| Compound | Space group | Method | Calculated Eg [eV] | lab value |
|---|---|---|---|---|
| 2H-WSe2 | P6_3/mmc, #194 | HSE06 | 1.5 | band gap = 1.2 eV (n-type) |
| ZB InAs | - | HSE06 | 0.4 | band gap = 0.35 eV (bulk) |
| Mg3MoO6 | R3, #146 | r2SCAN | 2.8 | - |
| Mg3Se2S | Cmc2_1, #36 | r2SCAN | 3.6 | - |
| InB3O6 | C2, #5 | r2SCAN | 4.1 | - |
| Li4Hg3Sb | Im-3m | r2SCAN+rVV10 | 0.0 | - |
| Ca6Sn2O | Fm-3m | HSE06 | 0.7 | - |
| LaMoN3 | C2/c, #15 | HSE06 | 3.1 | - |